| Compound | Symmetry | Theory | Result |
|---|---|---|---|
| tetragonal ScRh8 | I4/mmm | DFT-r2SCAN | 3d orbital population per Sc atom (occupied states) 1.8; scandium 3d band centre (filled states only, Fermi level at zero) -2.46 eV; 4d orbital population per Rh atom (occupied states) 8.2; rhodium 4d band centre (filled states only, Fermi level at zero) -2.82 eV |
| PbFe3(CO3)4 | C2 | r2SCAN+U | 6s orbital population per Pb atom (occupied states) 1.9; occupied Pb 6s band centre relative to the VBM -6.28 eV; 6p orbital population per Pb atom (occupied states) 0.8; occupied Pb 6p band centre relative to the VBM -5.60 eV; 3d orbital population per Fe atom (occupied states) 6.2; occupied Fe 3d band centre relative to the VBM -3.35 eV |
| tetragonal ScHfAu2 | P4/mmm | DFT-r2SCAN | 3d orbital population per Sc atom (occupied states) 1.8; scandium 3d band centre (filled states only, Fermi level at zero) -2.59 eV; 5d orbital population per Hf atom (occupied states) 3.1; hafnium 5d band centre (filled states only, Fermi level at zero) -2.73 eV; 5d orbital population per Au atom (occupied states) 9.5; gold 5d band centre (filled states only, Fermi level at zero) -5.42 eV |
| monoclinic NaCd2OsO6 | P21/c | DFT-r2SCAN | 4d orbital population per Cd atom (occupied states) 9.9; occupied Cd 4d band centre relative to the VBM -7.58 eV; 5d orbital population per Os atom (occupied states) 4.8; occupied Os 5d band centre relative to the VBM -6.04 eV; 2p orbital population per O atom (occupied states) 5.0; occupied O 2p band centre relative to the VBM -3.44 eV |
| orthorhombic Sr2Ca2Cu3GaO9 | Ima2 | DFT-r2SCAN | 3d orbital population per Cu atom (occupied states) 9.2; copper 3d band centre (filled states only, Fermi level at zero) -2.81 eV; 4s orbital population per Ga atom (occupied states) 0.5; gallium 4s band centre (filled states only, Fermi level at zero) -5.43 eV; 4p orbital population per Ga atom (occupied states) 0.8; gallium 4p band centre (filled states only, Fermi level at zero) -3.09 eV |
| tetragonal Pd4Zn2GaSn | P4/mmm | DFT-r2SCAN | 4p orbital population per Ga atom (occupied states) 2.5; gallium 4p band centre (filled states only, Fermi level at zero) -3.87 eV; 5s orbital population per Sn atom (occupied states) 1.4; tin 5s band centre (filled states only, Fermi level at zero) -8.45 eV; 5p orbital population per Sn atom (occupied states) 3.1; tin 5p band centre (filled states only, Fermi level at zero) -4.03 eV |
| tetragonal ordered In0.6Ga0.4 | P4/mbm | DFT-r2SCAN | 5s orbital population per In atom (occupied states) 1.3; indium 5s band centre (filled states only, Fermi level at zero) -4.44 eV; 5p orbital population per In atom (occupied states) 1.6; indium 5p band centre (filled states only, Fermi level at zero) -3.81 eV; 4s orbital population per Ga atom (occupied states) 1.2; gallium 4s band centre (filled states only, Fermi level at zero) -5.71 eV |
| K(NH3)2S | C2/c | r2SCAN+rVV10 | 3p orbital population per K atom (occupied states) 6.0; potassium 3p band centre (filled states only, Fermi level at zero) -14.32 eV; 2p orbital population per N atom (occupied states) 4.3; nitrogen 2p band centre (filled states only, Fermi level at zero) -7.03 eV; 1s orbital population per H atom (occupied states) 0.5; hydrogen 1s band centre (filled states only, Fermi level at zero) -8.83 eV |
| monoclinic Li3MnZr2Se6 | C2/m | DFT-r2SCAN | 3d orbital population per Mn atom (occupied states) 5.4; manganese 3d band centre (filled states only, Fermi level at zero) -3.85 eV; 4d orbital population per Zr atom (occupied states) 2.7; 4p orbital population per Se atom (occupied states) 4.9; selenium 4p band centre (filled states only, Fermi level at zero) -3.96 eV |
| cubic CrRuRhSi | F-43m | DFT-r2SCAN | 3p orbital population per Si atom (occupied states) 2.8; silicon 3p band centre (filled states only, Fermi level at zero) -5.04 eV |
| monoclinic Y2Ir2Zn3 | C2/m | DFT-r2SCAN | 4d orbital population per Y atom (occupied states) 2.3; yttrium 4d band centre (filled states only, Fermi level at zero) -2.55 eV; 5d orbital population per Ir atom (occupied states) 8.4; iridium 5d band centre (filled states only, Fermi level at zero) -2.51 eV; 3d orbital population per Zn atom (occupied states) 9.9; zinc 3d band centre (filled states only, Fermi level at zero) -7.26 eV |
| hexagonal CaNi2Al | P63/mmc | DFT-r2SCAN | 3d orbital population per Ni atom (occupied states) 9.0; nickel 3d band centre (filled states only, Fermi level at zero) -1.76 eV; 3p orbital population per Al atom (occupied states) 2.7; aluminum 3p band centre (filled states only, Fermi level at zero) -2.80 eV |
| hexagonal La3IrGa3Ge2 | P-62m | DFT-r2SCAN | 4p orbital population per Ge atom (occupied states) 2.7; germanium 4p band centre (filled states only, Fermi level at zero) -2.23 eV |
| Li4Ni2(HPO4)3(PO4) | P1 | r2SCAN+U | 2p orbital population per O atom (occupied states) 5.1; occupied O 2p band centre relative to the VBM -3.01 eV |
| hexagonal Ga2(SeO3)3 | P63/m | DFT-r2SCAN | 4s orbital population per Ga atom (occupied states) 0.5; occupied Ga 4s band centre relative to the VBM -6.23 eV; 4p orbital population per Ga atom (occupied states) 0.8; occupied Ga 4p band centre relative to the VBM -4.31 eV; 4p orbital population per Se atom (occupied states) 2.1; occupied Se 4p band centre relative to the VBM -4.46 eV |
| tetragonal ordered Ni3Sn0.5Ge0.5 | P4/mmm | DFT-r2SCAN | 3d orbital population per Ni atom (occupied states) 8.9; nickel 3d band centre (filled states only, Fermi level at zero) -1.88 eV; 5s orbital population per Sn atom (occupied states) 1.5; tin 5s band centre (filled states only, Fermi level at zero) -8.60 eV; 5p orbital population per Sn atom (occupied states) 2.9; tin 5p band centre (filled states only, Fermi level at zero) -4.66 eV |
| orthorhombic C10H8Cl2MnN2 | Pban | r2SCAN+rVV10 | 2p orbital population per C atom (occupied states) 2.6; occupied C 2p band centre relative to the VBM -5.84 eV; 3p orbital population per Cl atom (occupied states) 5.7; occupied Cl 3p band centre relative to the VBM -3.03 eV |
| CrTeSe | P21/m | r2SCAN+rVV10 | 4p orbital population per Se atom (occupied states) 4.5; selenium 4p band centre (filled states only, Fermi level at zero) -2.92 eV |
| cubic Sm3Os4Ge13 | Pm-3n | DFT-r2SCAN | 4p orbital population per Ge atom (occupied states) 2.6; germanium 4p band centre (filled states only, Fermi level at zero) -3.44 eV |
| Ni3Pt3Ga2 | Pmmm | DFT-r2SCAN | 3d orbital population per Ni atom (occupied states) 8.8; nickel 3d band centre (filled states only, Fermi level at zero) -1.73 eV; 5d orbital population per Pt atom (occupied states) 9.0; platinum 5d band centre (filled states only, Fermi level at zero) -3.76 eV; 4s orbital population per Ga atom (occupied states) 1.3; gallium 4s band centre (filled states only, Fermi level at zero) -7.26 eV |
| triclinic C12H11FO4S | P-1 | r2SCAN+rVV10 | 3p orbital population per S atom (occupied states) 2.8; occupied S 3p band centre relative to the VBM -4.92 eV; 2p orbital population per F atom (occupied states) 5.3; occupied F 2p band centre relative to the VBM -5.76 eV |
| BaZnGaF7 | P21/c | DFT-r2SCAN | 4p orbital population per Ga atom (occupied states) 0.6; occupied Ga 4p band centre relative to the VBM -3.77 eV; 2p orbital population per F atom (occupied states) 5.7; occupied F 2p band centre relative to the VBM -2.29 eV |
| tetragonal ordered SrIn0.5Ga0.5 | P4/mmm | DFT-r2SCAN | 4p orbital population per Ga atom (occupied states) 2.6; gallium 4p band centre (filled states only, Fermi level at zero) -1.24 eV |
| hexagonal HfZrCTe | P-6m2 | DFT-r2SCAN | 5d orbital population per Hf atom (occupied states) 3.0; 4d orbital population per Zr atom (occupied states) 3.0; 2p orbital population per C atom (occupied states) 3.3; carbon 2p band centre (filled states only, Fermi level at zero) -3.63 eV; 5s orbital population per Te atom (occupied states) 1.6; tellurium 5s band centre (filled states only, Fermi level at zero) -12.65 eV |